Calculated properties

| compound | case | method | remark | log10 of the net rate per site in s⁻¹, ignoring competing reactions (150 °C) | log10 of the net rate per site in s⁻¹, ignoring competing reactions (250 °C) | log10 of the net rate per site in s⁻¹, ignoring competing reactions (350 °C) |
|---|---|---|---|---|---|---|
| clean W(110) | reaction Hf(NMe2)4 → Hf(NMe2)3* + NMe2* (Hf(NMe2)4 = tetrakis(dimethylamido)hafnium) at a full inhibitor layer of 1,3-dimethylimidazol-2-ylidene (bound by IMe → C5H7N2* + ½ H2; 3.4 per nm²), less one molecule per cell,, lateral cell area 1.48 nm², under 10 Pa of gas | transition-state theory on rev-vdW-DF2//r2SCAN+rVV10 | not checked against measurements; the product can fall back, so it assumes a further step that takes 1 s; with estimated vibrations | -28.6 | -26.9 | -25.7 |